| formula | space group | system | method | remark | result |
|---|---|---|---|---|---|
| MgBeO2 (magnesium beryllium oxide) | Pna21 | (110) slab, BeO termination above BeO and, on the other side, O termination above Be, O and Mg | r²SCAN | - | average surface energy 1.35 J/m²; occupied surface-state energy relative to the VBM 0.15 eV; depth of empty surface states below the conduction band minimum 1.01 eV; isotropic part of the mean tensile surface stress -0.6 N/m |
| CoSbS3 | Pnma | hydrogen interstitial (H(i)) | HSE | - | (+/0) level relative to the valence band maximum 0.63 eV; (+/0) level's depth below the conduction band minimum 0.43 eV |
| K2AgAs3Se6 | P21/c | arsenic vacancy (V(As)), on the 4e position, fractional coordinates 0.39, 0.17, 0.51 | HSE | - | (+/-) level relative to the valence band maximum 0.93 eV; (+/-) level's depth below the conduction band minimum 1.21 eV; (-/3-) level relative to the valence band maximum 1.53 eV; (-/3-) level's depth below the conduction band minimum 0.61 eV |
| Sr6TiO8 (strontium titanium oxide) | Fm-3m | lithium atom occupying a strontium lattice site (Li(Sr)), optimal growth conditions for forming the defect | r²SCAN with HSE06 band edges | - | E_f(q = +1, E_F = E_VBM) 0.53 eV; E_f(q = 0, E_F = E_VBM) 1.29 eV; E_f(q = -1, E_F = E_VBM) 2.39 eV |
| BaPdTe (barium palladium telluride) | I41md | barium vacancy (V(Ba)), optimal growth conditions for forming the defect | r²SCAN+rVV10 with HSE06 band edges | further charges may be stable | E_f(q = -2, E_F = E_VBM) 2.16 eV |
| LiPrO2 (lithium praseodymium oxide) | P21/c | self-localized electron | r²SCAN | - | E_ST 0.24 eV; energy level below the conduction band minimum 1.15 eV; strain energy of the distorted lattice 0.91 eV |
| La2NiMnO6 (lanthanum nickel manganese oxide) | P21/c | (111) slab, 2 O termination above 2 O and O | r²SCAN+U | - | occupied surface-state energy relative to the VBM 0.12 eV; depth of empty surface states below the conduction band minimum 0.35 eV; mean of the two principal surface stresses (tension positive) 1.1 N/m |
| MnFeO(BO3) | Pnma | (010) slab, MnFeO(BO3) termination above MnFeO(BO3), from the bulk band edges | HSE | - | ionisation energy 4.91 eV |
| Ca2Fe3O8 (calcium iron oxide) | P-1 | (01-1) slab, O termination above O and Ca, from the bulk band edges | HSE | - | electron affinity (EA) 4.54 eV |
| Cu2SnTe3 (copper tin telluride) | Imm2 | (101) slab, 2 Cu termination above Sn | r²SCAN+rVV10 | - | work function 4.44 eV |
| Zn(C2NF3)2(AsF6)2 | P21/c | - | HSE | - | computed E_g (monolayer) 8.16 eV |
| TbCo3B2 (terbium cobalt boride) | P6/mmm | (11-20) slab, a half layer of Co termination above TbCoB2 | r²SCAN | - | mean of the two principal surface stresses (tension positive) 0.0 N/m |